Computed values

1. TiZrGe2As2 (space group P4mm): MACE-MPA-0 (machine-learned potential) shear modulus (Hill average) 61.97 GPa, Young's modulus (Hill average) 158.6 GPa, elastic constant C11 223.6 GPa, elastic constant C12 73.64 GPa, elastic constant C13 68.78 GPa, elastic constant C33 210.8 GPa
2. BiSbIn2O6 (space group R3): MACE-MPA-0+D3(BJ) (machine-learned potential) shear modulus (Hill average) 21.28 GPa, Young's modulus (Hill average) 57.94 GPa, highest zone-centre vibration of the computed cell 596.3 cm⁻¹, Poisson's ratio (Hill average) 0.361, longitudinal speed of sound in a polycrystal 3.637 km/s, transverse speed of sound in a polycrystal 1.696 km/s
3. BaAgGa3 (space group I-4m2): PET-MAD-S 1.6 (machine-learned potential) shear modulus (Hill average) 30.88 GPa, Young's modulus (Hill average) 76.93 GPa, elastic constant C11 91.08 GPa, elastic constant C12 24.65 GPa, elastic constant C13 36.00 GPa, elastic constant C33 78.17 GPa
4. Rb2TeS2 (space group Cmc2_1): PET-OMAD-S+D3(BJ) (machine-learned potential) shear modulus (Hill average) 15.70 GPa, Young's modulus (Hill average) 39.12 GPa, Poisson's ratio (Hill average) 0.246, longitudinal speed of sound in a polycrystal 3.308 km/s, transverse speed of sound in a polycrystal 1.921 km/s, elastic Debye temperature 208.2 K
5. SrAg2PtGe (space group I4mm): PET-OMat-S (machine-learned potential) shear modulus (Hill average) 21.30 GPa, Young's modulus (Hill average) 57.82 GPa, elastic constant C11 85.34 GPa, elastic constant C12 49.39 GPa, elastic constant C13 60.71 GPa, elastic constant C33 104.4 GPa
6. CaCu2Si (space group R-3m): PET-MAD-S 1.6 (machine-learned potential) shear modulus (Hill average) 43.79 GPa, Young's modulus (Hill average) 110.1 GPa, elastic constant C11 194.4 GPa, elastic constant C12 48.07 GPa, elastic constant C13 26.93 GPa, elastic constant C33 114.3 GPa
7. Mg3TiIr4 (space group P4/mmm): SevenNet-0 (machine-learned potential) shear modulus (Hill average) 47.96 GPa, Young's modulus (Hill average) 131.3 GPa, elastic constant C11 251.9 GPa, elastic constant C12 108.9 GPa, elastic constant C13 148.1 GPa, elastic constant C33 190.8 GPa
8. La5LuBi2O6 (space group Cm): MACE-MPA-0 (machine-learned potential) shear modulus (Hill average) 24.71 GPa, Young's modulus (Hill average) 65.20 GPa, highest zone-centre vibration of the computed cell 429.3 cm⁻¹, energy of mixing from La3BiO3 and Lu3BiO3 in the C2/m structure 43.25 meV/atom, Poisson's ratio (Hill average) 0.319, longitudinal speed of sound in a polycrystal 3.559 km/s
9. PtAu3Al8 (space group Pm-3m): PET-MAD-S 1.6 (machine-learned potential) shear modulus (Hill average) 38.36 GPa, Young's modulus (Hill average) 102.6 GPa, highest zone-centre vibration of the computed cell 321.9 cm⁻¹, energy of mixing from AuAl2 and PtAl2 in the Fm-3m structure -3.997 meV/atom, Poisson's ratio (Hill average) 0.338, longitudinal speed of sound in a polycrystal 4.507 km/s
10. ZnHgSeTe (space group Cm): r2SCAN shear modulus (Hill average) 17.49 GPa, Young's modulus (Hill average) 46.82 GPa, highest zone-centre vibration of the computed cell 213.5 cm⁻¹, Poisson's ratio (Hill average) 0.339, longitudinal speed of sound in a polycrystal 3.252 km/s, transverse speed of sound in a polycrystal 1.606 km/s
11. BaCa2SeO6 (space group R-3): PBE0 shear modulus (Hill average) 48.15 GPa, Young's modulus (Hill average) 125.2 GPa, elastic constant C11 195.1 GPa, elastic constant C12 79.10 GPa, elastic constant C13 51.53 GPa, elastic constant C33 187.6 GPa
12. Cu10CoNi (space group I4/mmm): PET-OMat-S (machine-learned potential) shear modulus (Hill average) 53.61 GPa, Young's modulus (Hill average) 143.8 GPa, elastic constant C11 188.8 GPa, elastic constant C12 134.0 GPa, elastic constant C13 131.2 GPa, elastic constant C33 186.1 GPa